Computed values

AlB3N4 [Imm2], pressure: 1.5 GPa by PBE+D3(BJ) -> volume 9.5 Å³/atom
ordered CdS0.5Se0.5 [P3m1], +3% [0001] uniaxial strain by revTPSS -> energy relative to the unstrained cell 4.011 meV/atom, uniaxial stress, positive in tension 1.698 GPa